{"compound": "orthorhombic Pd₈AgAl₂", "space_group": "Immm", "method": "r²SCAN", "DOS(EF) [per eV per atom]": 0.42}